First-principles data

compound  symmetry  case  functional  remark  mean density of states in a window of roughly ±0.2 eV centred on E_F [states/eV per atom]
Be2Hf  P6/mmm  (11-20) surface plane, 7.5 Å thick layer  DFT-LDA  -  1.014
La3PtCu  C2/m  -  HSE  -  0.756
ordered W0.2Mo0.8Ge2  Fmmm  (001) surface plane, 11.7 Å thick layer  DFT-LDA  -  0.670
Ga2Ti  -  (001) film, thickness ~12 Å, In replacing the outermost Ga atoms  DFT-LDA  -  0.457
CoSn2  -  (100) film, about 13 Å thick, with Zr for the outermost Sn  mBEEF  -  0.653
RuRh4Al5  P4/mmm  (101) surface, 11.7 Å film  r2SCAN+SOC  -  0.375
Rh3ScY2  -  (010) film, roughly 14 Å in thickness, corresponding to a {110} face of the cubic parent  HISS+SOC  doubtful  0.468
In2Pt  I4/mcm  -  AM05  -  0.388
Ni2YZn  Pmma  (001) surface plane, 13.0 Å thick layer  r2SCAN+rVV10  -  0.609
Al2AuZr  -  (001) film, about 13 Å thick, orientation given in the ordered crystal's axes, with tin in place of the outermost aluminum  TM  -  0.554
As2CuLu  P4/nmm  (100) surface plane, 5.7 Å thick layer  r²SCAN  -  0.479
NbRuRhAl  P4mm  (110) surface, 4.2 Å film  HSE  -  0.552